First-principles data

We ran r2SCAN on HSE06 geometries on Nb on the Hf site in monoclinic HfO$_{2}$ (charge 0, spin 1/2, about C1 symmetry, nucleus: O with 1 Nb at 2.00 Å and 2 Hf at 2.07 to 2.13 Å, 2.0 Å from the atom with the most spin) and found that its net unpaired spin inside the atomic Voronoi polyhedron is 0.026 electrons.
We ran DD-PBE0 on HSE06 geometries on N on O's site next to N on O's site in rutile SnO2 (P42/mnm) (charge +2, spin 1, about C1 symmetry, nucleus: Sn with 5 O at 2.00 to 2.06 Å and 1 N at 2.26 Å, 3.17 Å from the atom with the most spin) and found that its net unpaired spin inside the atomic Voronoi polyhedron is 0.028 electrons.
We ran DD-PBE0 on HSE06 geometries on a pair made of Y on the Zr site and Cl on the O site in monoclinic ZrO$_{2}$ (charge +1, spin 1/2, on the O site with 3 Zr at a mean 2.09 Å, about C1 symmetry, nucleus: Cl with 2 O at 2.37 to 2.70 Å, 3 Zr at 2.47 to 3.03 Å and 1 Y at 2.74 Å, part of the defect, 2.37 Å from the atom with the most spin) (remark: this charge is never the stable one) and found that its net unpaired spin inside the atomic Voronoi polyhedron is 0.143 electrons.
When Ca on Y's site next to F on O's site in cubic Y2O3 (Ia-3) (charge -1, spin 1/2, on the Y site with 6 O at a mean 2.28 Å, about C1 symmetry, nucleus: F with 1 Ca at 2.30 Å and 3 Y at 2.34 to 2.42 Å, part of the defect, 2.34 Å from the atom with the most spin) is calculated with PBEsol on HSE06 geometries, the net unpaired spin inside the atomic Voronoi polyhedron is 0.082 electrons.
When Fe on the Si site in 3C-SiC (F-43m) (3C polytype, charge +2, spin 1, about Td symmetry, nucleus: Fe with 4 C at 1.91 Å, part of the defect and with the most spin) is calculated with r2SCAN on HSE06 geometries (remark: may be spin-contaminated), the net unpaired spin inside the atomic Voronoi polyhedron is 2.293 electrons.
We ran r2SCAN on HSE06 geometries on a pair made of an O vacancy and Zr on the La site in hexagonal La$_{2}$O$_{3}$ (charge +2, spin 1/2, on the O site with 4 La at a mean 2.39 Å, about C3v symmetry, nucleus: La with 7 O at 2.35 to 2.93 Å, 3.82 Å from the atom with the most spin, mean of 6 alike) and found that its net unpaired spin inside the atomic Voronoi polyhedron is 0.002 electrons.
We ran HSE06 hybrid DFT on a pair made of Ti on the Si site and Mg on the Si site in beta-Si$_{3}$N$_{4}$ (charge -1, spin 1/2, about C1 symmetry, nucleus: Ti with 4 N at 1.77 to 1.91 Å, part of the defect, 4.59 Å from the atom with the most spin) and found that its net unpaired spin inside the atomic Voronoi polyhedron is -0.001 electrons and its d-projected spin magnetization within the atom's PAW sphere is -0.001 electrons.
When a pair made of an interstitial H atom and Hf on the Al site in theta-Al$_{2}$O$_{3}$ (C2/m) (charge -1, spin 1/2, on the Al site with 6 O at a mean 1.93 Å, about Cs symmetry, nucleus: Hf with 1 H at 1.96 Å and 6 O at 2.03 to 2.30 Å, part of the defect and with the most spin) is calculated with PBEsol on HSE06 geometries, the net unpaired spin inside the atomic Voronoi polyhedron is 0.305 electrons.
When Rh on Hf's site in HfZrO4 (Pc) (polar orthorhombic phase, Hf and Zr in alternate (001) planes, charge 0, spin 1/2, about C1 symmetry, nucleus: Hf with 7 O at 2.02 to 2.35 Å, 3.44 Å from the atom with the most spin) is calculated with r2SCAN on HSE06 geometries, the net unpaired spin inside the atomic Voronoi polyhedron is 0.000 electrons.
When vanadium on the Si site in zinc-blende SiGe (F-43m) (an ordered alloy, charge -1, spin 1, about Td symmetry, nucleus: Si with 4 Ge at 2.39 to 2.41 Å, 3.94 Å from the atom with the most spin, mean of 12 alike) is calculated with PBEsol on HSE06 geometries, the net unpaired spin inside the atomic Voronoi polyhedron is 0.004 electrons.
We ran PBEsol on HSE06 geometries on a pair made of Zn on the Ga site and Al on the Ga site in wurtzite GaN (P6$_{3}$mc) (charge 0, spin 1/2, about C1 symmetry, nucleus: Ga with 4 N at 1.95 Å, 5.04 Å from the atom with the most spin) and found that its net unpaired spin inside the atomic Voronoi polyhedron is 0.003 electrons.
When a pair made of a N substitutional and an In substitutional in diamond-cubic Ge (Fd-3m) (at the measured lattice, charge -1, spin 1/2, about C3v symmetry, nucleus: Ge with 4 Ge at 2.45 to 2.47 Å, 6.36 Å from the atom with the most spin, mean of 6 alike) is calculated with r2SCAN on HSE06 geometries (remark: the cell is far too small for this state; sensitive to the k-mesh), the net unpaired spin inside the atomic Voronoi polyhedron is 0.013 electrons.
When Co on Ti's site in anatase TiO2 (I41/amd) (charge -1, spin 2, about Cs symmetry, nucleus: Co with 6 O at 1.88 to 2.09 Å, part of the defect and with the most spin) is calculated with DD-PBE0 on HSE06 geometries, the net unpaired spin inside the atomic Voronoi polyhedron is 3.127 electrons.
We ran PBEsol on HSE06 geometries on S on As's site next to a vacancy of Ga in zinc-blende GaAs (F-43m) (charge -1, spin 1/2, about Cs symmetry, nucleus: Ga with 4 As at 2.44 to 2.47 Å, 2.44 Å from the atom with the most spin, mean of 2 alike) and found that its net unpaired spin inside the atomic Voronoi polyhedron is 0.009 electrons.
When a pair made of an interstitial H atom and La on the Zr site in zircon-type ZrSiO$_{4}$ (charge -1, spin 1/2, about C1 symmetry, nucleus: Si with 4 O at 1.59 to 1.68 Å, 3.94 Å from the atom with the most spin) is calculated with HSE06 hybrid DFT (remark: this charge is never the stable one), the net unpaired spin inside the atomic Voronoi polyhedron is 0.001 electrons, the integrated s spin density inside the atomic PAW sphere is 0.001 electrons and the N$_{p}$↑ − N$_{p}$↓ in the atom's PAW sphere is 0.001 electrons.
When a pair made of an interstitial H atom and Y on the Hf site in zircon-type HfSiO$_{4}$ (charge +1, spin 1/2, about C1 symmetry, nucleus: Y with 8 O at 2.14 to 2.63 Å and 1 H at 2.62 Å, part of the defect, 2.63 Å from the atom with the most spin) is calculated with PBEsol on HSE06 geometries, the net unpaired spin inside the atomic Voronoi polyhedron is 0.001 electrons.
When Ga on the P site in 3C-GaP (charge +1, spin 3/2, about Td symmetry, nucleus: Ga with 4 P at 2.35 to 2.37 Å, 5.97 Å from the atom with the most spin, mean of 12 alike) is calculated with r2SCAN on HSE06 geometries (remark: the ground state is unsure), the net unpaired spin inside the atomic Voronoi polyhedron is 0.017 electrons.
When O on N's site next to Ti on Al's site in wurtzite AlN (P63mc) (charge 0, spin 1, about Cs symmetry, nucleus: Al with 4 N at 1.84 to 1.91 Å, 3.15 Å from the atom with the most spin, mean of 2 alike) is calculated with r2SCAN on HSE06 geometries, the net unpaired spin inside the atomic Voronoi polyhedron is 0.006 electrons.
When a pair made of Mg on the Si site and Ge on the Si site in α-quartz SiO$_{2}$ (charge -1, spin 1/2, about C1 symmetry, nucleus: Si with 4 O at 1.61 to 1.63 Å, 3.76 Å from the atom with the most spin) is calculated with DD-PBE0 on HSE06 geometries (remark: HSE06, which gave the structure, may spread the hole too far), the net unpaired spin inside the atomic Voronoi polyhedron is 0.000 electrons.
We ran DD-PBE0 on HSE06 geometries on Rh on Mg's site in MgO (Fm-3m) (charge -1, spin 1, about Oh symmetry, nucleus: Rh with 6 O at 2.28 Å, part of the defect and with the most spin) and found that its net unpaired spin inside the atomic Voronoi polyhedron is 1.668 electrons.
When a pair made of a Te substitutional and a Pt substitutional in diamond cubic Si (charge +1, spin 1/2, about Cs symmetry, nucleus: Pt with 3 Si at 2.32 to 2.33 Å and 1 Te at 2.59 Å, part of the defect and with the most spin) is calculated with r2SCAN on HSE06 geometries, the net unpaired spin inside the atomic Voronoi polyhedron is 0.211 electrons.